DFT results

Compound & Symmetry & Case & Method & Remark & Result \\
\hline
1T-hafnium(IV) telluride & - & - & rev-vdW-DF2 & - & density of states N(E) averaged over approximately E_F ± 0.2 eV 0.212 states/eV per atom; ⟨v_F⟩ 3.928 10⁵ m/s \\
hexagonal Zr3CuPtNiAl3 & #174 & - & r2SCAN+rVV10 & doubtful: the average over energy may be far from the value at the Fermi level itself, and can even change the other way & density of states N(E) averaged over approximately E_F ± 0.2 eV 0.471 states/eV per atom \\
orthorhombic Pd2B & #58 & ε_[001] = -1%, uniaxial & DFT (PBEsol) & - & density of states N(E) averaged over approximately E_F ± 0.2 eV 0.264 states/eV per atom; E(ε) − E(0) 0.561 meV per atom; σ_uniaxial (tensile > 0) -1.556 GPa \\
rhombohedral Si4GeSn3 & #160 & -2% equibiaxial strain in (0001) & DFT (LDA) & - & density of states N(E) averaged over approximately E_F ± 0.2 eV 0.216 states/eV per atom \\
AlB3P2Sb2 & Cmm2 & at 3 GPa & DFT (PBEsol) & - & density of states N(E) averaged over approximately E_F ± 0.2 eV 0.061 states/eV per atom \\
WRuAl2 & Amm2 & - & r2SCAN+SOC & - & density of states N(E) averaged over approximately E_F ± 0.2 eV 0.671 states/eV per atom \\
trigonal RhNiCu & #156 & - & DFT (PBEsol) & - & density of states N(E) averaged over approximately E_F ± 0.2 eV 1.175 states/eV per atom; ⟨v_F⟩ 3.009 10⁵ m/s; spin polarization near the Fermi level -28.86 %; G_H 100.3 GPa; Young's modulus (Voigt–Reuss–Hill average) 261.2 GPa; elastic stiffness coefficient c11 392.1 GPa \\
trigonal VMo2S3Se3 & #156 & - & optB88-vdW & doubtful & density of states N(E) averaged over approximately E_F ± 0.2 eV 0.494 states/eV per atom; largest on-site spin moment 0.602 μ_B \\